Computed values

InCrF6 in R-3 by r²SCAN+U => phonon cut-off frequency ν_max 661 cm⁻¹, highest longitudinal-optic mode frequency at the Brillouin zone centre 659 cm⁻¹, average phonon frequency 301 cm⁻¹, equivalent Debye temperature for the first phonon frequency moment 577 K, largest phonon band gap 55 cm⁻¹, energy of zero-point lattice vibrations 55.9 meV per atom
monoclinic Cu(BF4)2 in C2/m by r²SCAN+rVV10 => phonon cut-off frequency ν_max 1367 cm⁻¹, highest longitudinal-optic mode frequency at the Brillouin zone centre 1367 cm⁻¹, average phonon frequency 444 cm⁻¹, equivalent Debye temperature for the first phonon frequency moment 852 K, largest phonon band gap 141 cm⁻¹, energy of zero-point lattice vibrations 82.6 meV per atom
antifluorite Mg2Sn by r2SCAN meta-GGA (remark: may be too low, without LO-TO splitting) => phonon cut-off frequency ν_max 297 cm⁻¹
C14H14MnN2O5S2 in C2/c by r²SCAN+rVV10 => phonon cut-off frequency ν_max 3546 cm⁻¹, highest longitudinal-optic mode frequency at the Brillouin zone centre 3546 cm⁻¹, average phonon frequency 1046 cm⁻¹, equivalent Debye temperature for the first phonon frequency moment 2006 K, largest phonon band gap 1333 cm⁻¹, energy of zero-point lattice vibrations 194.5 meV per atom